| formula | space group | case | theory | remark | result |
|---|---|---|---|---|---|
| TiSnS4 | C2/m | on the lattice of HfSnS4 | DFT-PBEsol | - | mean density of states in a window of roughly ±0.2 eV centred on EF 0.191 states/eV per atom |
| PbReS2Se2 | P3m1 | - | rev-vdW-DF2 | - | mean density of states in a window of roughly ±0.2 eV centred on EF 0.801 states/eV per atom |
| NaAg2 | Fd-3m | - | DFT-PBE | - | mean density of states in a window of roughly ±0.2 eV centred on EF 0.286 states/eV per atom |
| Zn3P2 | Pn-3m | - | DFT-PBEsol | - | mean density of states in a window of roughly ±0.2 eV centred on EF 0.132 states/eV per atom |
| GaS | F-43m | - | DFT (LDA) | - | mean density of states in a window of roughly ±0.2 eV centred on EF 0.856 states/eV per atom; Fermi velocity averaged over the Fermi surface 3.822 10⁵ m/s; structural energy difference relative to the R-3m form 462.2 meV atom⁻¹ |
| CuCl2 | P4/mmm | - | GFN1-xTB (tight binding) | - | mean density of states in a window of roughly ±0.2 eV centred on EF 0.482 states/eV per atom; Fermi velocity averaged over the Fermi surface 3.665 10⁵ m/s |
| PdPb2 | I4/mcm | +0.5% biaxial strain in the (001) plane | DFT-PBEsol | - | mean density of states in a window of roughly ±0.2 eV centred on EF 0.484 states/eV per atom; strain energy Es 0.426 meV atom⁻¹; mean in-plane normal stress in the tension-positive convention 0.632 GPa |
| LiPbAs | P42/mmc | - | DFT (LDA) | - | mean density of states in a window of roughly ±0.2 eV centred on EF 0.227 states/eV per atom |
| Ta2AgAl | Pmmm | - | DFT-PBEsol | - | mean density of states in a window of roughly ±0.2 eV centred on EF 0.627 states/eV per atom |
| TiNbSi2 | Cmmm | +2.4% biaxial strain in the (001) plane | DFT-PBE | - | mean density of states in a window of roughly ±0.2 eV centred on EF 0.522 states/eV per atom; strain energy Es 10.37 meV atom⁻¹; mean in-plane normal stress in the tension-positive convention 4.316 GPa |
| HfMoCN | P3m1 | - | optB88-vdW | - | mean density of states in a window of roughly ±0.2 eV centred on EF 0.369 states/eV per atom; Fermi velocity averaged over the Fermi surface 3.814 10⁵ m/s |
| Hf5Al2C3 | R-3m | -1.2% biaxial strain in the (0001) plane | DFT-PBE | doubtful | mean density of states in a window of roughly ±0.2 eV centred on EF 0.251 states/eV per atom |
| NiTi2 | Fm-3m | - | DFT-PBE | - | mean density of states in a window of roughly ±0.2 eV centred on EF 1.839 states/eV per atom; Fermi velocity averaged over the Fermi surface 2.061 10⁵ m/s |
| L12 Au3Ag | Pm-3m | - | DFT-r2SCAN | - | mean density of states in a window of roughly ±0.2 eV centred on EF 0.262 states/eV per atom; shear modulus (VRH average) 24.84 GPa; Young's modulus E in the Hill approximation 70.37 GPa; single-crystal elastic constant C11 159.9 GPa; single-crystal elastic constant C12 130.8 GPa; single-crystal elastic constant C44 35.51 GPa |
| W3Ge2Si4 | Fmm2 | -0.8% biaxial strain in the (010) plane | DFT-PBE | doubtful | mean density of states in a window of roughly ±0.2 eV centred on EF 0.110 states/eV per atom |
| MoFeGa | I4mm | +3.6% uniaxial strain along [001], other dimensions held | DFT-PBE | doubtful | mean density of states in a window of roughly ±0.2 eV centred on EF 0.790 states/eV per atom; Fermi velocity averaged over the Fermi surface 2.807 10⁵ m/s |
| CuGeO2 | P4/nmm | on the lattice of SnGeO2 | DFT (LDA) | - | mean density of states in a window of roughly ±0.2 eV centred on EF 0.241 states/eV per atom |
| HfTiSi2 | Cmmm | - | PW91 | - | mean density of states in a window of roughly ±0.2 eV centred on EF 0.534 states/eV per atom |
| Ru2Nb2CN3 | I4/mmm | at 10 GPa | DFT-r2SCAN | - | mean density of states in a window of roughly ±0.2 eV centred on EF 0.580 states/eV per atom |
| La4Se3 | R-3m | - | DFT-PBEsol | - | mean density of states in a window of roughly ±0.2 eV centred on EF 0.954 states/eV per atom |
| RhPt | R-3m | - | DFT (LDA) | - | mean density of states in a window of roughly ±0.2 eV centred on EF 1.701 states/eV per atom; Fermi velocity averaged over the Fermi surface 4.230 10⁵ m/s |
| TaPbSe2 | P-6m2 | -3% uniaxial strain along [11-20] | DFT (LDA) | - | mean density of states in a window of roughly ±0.2 eV centred on EF 0.400 states/eV per atom; Fermi velocity averaged over the Fermi surface 5.057 10⁵ m/s; longitudinal stress in uniaxial tension (+) or compression (−) -4.311 GPa |
| BaFe2P2I2 | Immm | - | DFT-r2SCAN | doubtful: the cells may differ in a second way, such as a distortion that only some of them made, so their differences needn't come from the stated change | mean density of states in a window of roughly ±0.2 eV centred on EF 0.348 states/eV per atom; spin polarisation in the vicinity of the Fermi level -0.98 %; maximum spin magnetic moment on a single atom 1.609 μ_B |
| Cu | I4/mmm | at 9 GPa | DFT-PBE | - | mean density of states in a window of roughly ±0.2 eV centred on EF 0.304 states/eV per atom; Fermi velocity averaged over the Fermi surface 10.93 10⁵ m/s; relative enthalpy ΔH (vs. HCP) 27.84 meV atom⁻¹ |